{"formula": "hydroxylated α-Al2O3(0001), with 15.3 bridging OH per nm²", "case": "reaction O-H* + O-SiHCl2* → (O)2SiHCl* + HCl (later ligand exchange; following O-H* + SiHCl3 → O-SiHCl2* + HCl; the grafted Si is bonded to one O of the surface), 1.37 nm² cell", "xc": "r2SCAN+rVV10", "remark": "this method missed its lab check on barriers", "forward reaction barrier, Ea,fwd [eV]": 0.48, "ΔE‡_rev (adsorbed products) [eV]": 0.18, "energetic span of the reaction path, desorption included (largest rise from any state to a later one) [eV]": 0.64}
{"formula": "gaseous P2H4", "case": "name: diphosphane", "xc": "binary-encounter-Bethe (BEB) theory on Hartree-Fock orbitals with an ωB97M-V threshold", "remark": "not checked against measurements", "electron-impact TICS at 70 eV [Å²]": 8.81, "electron-impact TICS at 100 eV [Å²]": 8.14, "electron-impact TICS at 200 eV [Å²]": 5.97, "electron-impact TICS at 500 eV [Å²]": 3.29, "electron-impact TICS at 1000 eV [Å²]": 1.94}
{"formula": "gaseous PdMe2", "case": "name: dimethylpalladium", "xc": "ωB97M-V//ωB97X-D3(BJ)", "C 2p AO contribution to the excess-electron MO (optimized anion) [%]": 41, "Pd 4d AO contribution to the excess-electron MO (optimized anion) [%]": 36, "Pd 5s AO contribution to the excess-electron MO (optimized anion) [%]": 12, "proportion of the added electron's orbital lying outside the occupied shells of the free atoms at the optimized anion geometry [%]": 8, "root-mean-square (RMS) radius of the orbital occupied by the extra electron in the geometry-optimized anion [Å]": 1.7}
{"formula": "the intermediate in the aqueous oxidation of the Si-H bond of Si(SiH3)(SnH3)(OH)-H (a cluster model of SiGeSn) by HO2⁻", "case": "3 further explicit waters, etchant at 1 mol/L, multistep oxidation; at this point: adduct", "xc": "B3LYP-D4/C-PCM", "distance between the central Si and the leaving H [Å]": 1.543}
{"formula": "alpha-SrSi2", "case": "geometry optimized at the r²SCAN level", "xc": "r2SCAN + Boltzmann transport with a constant mean free path", "remark": "this method missed its lab check; its Fermi surface is small, so slight doping could change this greatly; it has a gap, or nearly one, in some functional, so may be no metal", "Hall carrier density at 295 K from the absolute value of the average Hall coefficient [×10²² cm⁻³]": 0.0264, "Hall mobility per nm of mean free path at 295 K [cm²/Vs]": 8.60}
{"formula": "gas-phase dissociative electron attachment e⁻ + As(OEt) → As⁻ + OEt", "xc": "B2GP-PLYP-D3(BJ)//ωB97X-D3(BJ)", "remark": "not checked against measurements; a structure keeps a stray imaginary mode", "Eth (thermochemical, 0 K) [eV]": 2.03}
{"formula": "benzotriazole adsorbed on amorphous Si3N4 with 4.3 NH2 and 4.3 NH per nm²", "case": "non-dissociative adsorption, θ = 0.86 nm⁻²", "xc": "r2SCAN+rVV10", "remark": "one small patch, and a learned potential made the glass; the surface is metastable, as it has a lower form", "shortest H···N hydrogen-bond distance in N-H···N, adsorbate as donor [Å]": 1.78, "largest change in N-H bond length on adsorption [Å]": 0.045, "largest change in N-N bond length on adsorption [Å]": -0.014}
{"formula": "wurtzite ZnO with 8.33% Ca on the cation sublattice", "case": "relaxed lattice parameters and positions (zero stress), one Zn44Ca4O48 SQS, no configurational averaging", "xc": "DFT (LDA)", "remark": "not checked against measurements", "longitudinal acoustic velocity along c (open circuit) [km s⁻¹]": 6.31}
{"formula": "NbReSi", "sg": "Ima2", "case": "r2SCAN structure, axes c < a < b", "xc": "r2SCAN with spin–orbit coupling + Boltzmann transport with a constant mean free path", "remark": "the same calculation in r2SCAN missed its lab check; the mean Hall coefficient's sign depends on the scattering that is assumed", "normal Hall coefficient at 295 K (low field along a, negative for n-type conduction) [×10⁻¹⁰ m³/C]": 11.5, "low-field Hall coefficient R0 for H ∥ b at T = 295 K [×10⁻¹⁰ m³/C]": -4.60, "low-field ordinary RH (295 K, H ∥ c) [×10⁻¹⁰ m³/C]": 1.74, "direction-averaged initial slope dρ_H/dB of the ordinary Hall resistivity at 295 K (negative if electron-like) [×10⁻¹⁰ m³/C]": 2.89}
{"formula": "gas-phase reaction P(SiH3)3 → P(SiH3)2 + SiH3", "xc": "a collision-limit estimate on ωB97M-V//PBE0-D3(BJ)", "remark": "not checked against measurements", "upper limit of log10 k∞ (k∞ in s⁻¹) at 200 °C": -15.9, "upper limit of log10 k∞ (k∞ in s⁻¹) at 300 °C": -9.8, "upper limit of log10 k∞ (k∞ in s⁻¹) at 400 °C": -5.6}
{"formula": "NiAl", "sg": "Pm-3m", "case": "step along [011] on the Al-ended (100) surface, unreconstructed, one layer high, from the vicinal (6 -1 1) surface with terraces 12.2 Å wide, second lowest-energy edge termination in PBEsol at midway chemical potentials, whose least coordinated atom is Al with 6 neighbours, stoichiometric", "xc": "r2SCAN+rVV10 on rescaled PBEsol geometries", "remark": "this method missed its lab check", "E_step per period along the step [meV]": 450, "step energy per unit length [meV/Å]": 111.4}
{"formula": "alpha-cristobalite SiO2 (101) surface carrying 4.9 × 10¹⁴ single silanols/cm²", "case": "band of the O-H stretch of weakly hydrogen-bonded OH bonded to Ga and Si (one mode per cell) at the reacting site after the step O-H* + GaMe3 → O-GaMe2* + CH4, cell area 1.6 nm²", "xc": "DFT-PBEsol", "remark": "not checked against measurements; the product may have lower forms", "IR intensity per cell from the dynamic dipole normal to the surface [km/mol]": 7.8}
{"formula": "(31-43) twin boundary of HCP Hf", "xc": "PBEsol + Landauer transport", "remark": "the same calculation in r2SCAN missed its lab check; may depend on the cell's size", "Sharvin-corrected specific resistance [fΩ m²]": 3.07, "mean electron reflection probability [%]": 62.0, "area-normalised Landauer conductance, G/A [×10¹⁵ S/m²]": 0.2023}
{"formula": "CO adsorbed on bare TiN(100)", "case": "coverage 0.86 per nm², intact", "xc": "rev-vdW-DF2", "remark": "the program warned about an electronic state", "d_min(C_ads-Ti_surf) [Å]": 2.14}
{"formula": "MgO", "sg": "Fm-3m", "case": "vacancy of O, charge +1, spin 1/2, about Oh symmetry, nucleus: O with 6 Mg at 2.08 to 2.14 Å, 2.08 Å from the atom with the most spin, mean of 12 alike", "xc": "hybrid DFT (HSE06)", "isotropic ¹⁷O hyperfine constant A_iso [MHz]": -13.9, "anisotropic ¹⁷O hyperfine coupling constant b (A∥ = a + 2b) [MHz]": -2.90, "¹⁷O quadrupolar coupling constant CQ [MHz]": -0.57, "EFG asymmetry (Vxx − Vyy)/Vzz": 0.80, "N↑ − N↓ in the atom's Voronoi cell [electrons]": 0.019, "s-projected spin magnetization within the atom's PAW sphere [electrons]": 0.002}
{"formula": "LiF (100) surface", "case": "reaction Li* + F* + HCl(g) → LiCl* + HF(g) at a top Li atom (originally bonded to 5 F), 1.18 nm² surface cell", "xc": "HSE06-D3(BJ)//r2SCAN+rVV10", "remark": "not checked against measurements", "reaction energy of ligand uptake [eV]": 0.10}